ThNd$_{8}$ (#139) was studied in anisotropic Eliashberg theory in r²SCAN, where its superconducting temperature by anisotropic Eliashberg theory in r2SCAN equals 5.1 K.
Within anisotropic Eliashberg theory in r²SCAN, InTi$_{2}$N (#194) is found to have a superconducting temperature by anisotropic Eliashberg theory in r2SCAN of 1.9 K. In the lab, InTi2N (P63/mmc) shows a superconducting temperature of 7.5 K.
SnRhZr (#216) was studied in anisotropic Eliashberg theory in r²SCAN, where its superconducting temperature by anisotropic Eliashberg theory in r2SCAN equals 10.8 K.
Within anisotropic Eliashberg theory in r²SCAN, MgMo2N3 (P63/mmc) is found to have a superconducting temperature by anisotropic Eliashberg theory in r2SCAN of 0.6 K.
Mo$_{2}$TiC$_{2}$ (#164) was studied in anisotropic Eliashberg theory in r²SCAN, where its superconducting temperature by anisotropic Eliashberg theory in r2SCAN equals 1.2 K.
Within anisotropic Eliashberg theory in r²SCAN, RuThAsO (#129) is found to have a superconducting temperature by anisotropic Eliashberg theory in r2SCAN of 7.4 K.
Within anisotropic Eliashberg theory in r²SCAN, YTbSe$_{2}$ (#166) is found to have a superconducting temperature by anisotropic Eliashberg theory in r2SCAN of 5.8 K.
Within anisotropic Eliashberg theory in r²SCAN, Sn$_{3}$AuSr$_{3}$ (#12) is found to have a superconducting temperature by anisotropic Eliashberg theory in r2SCAN of 0.0 K.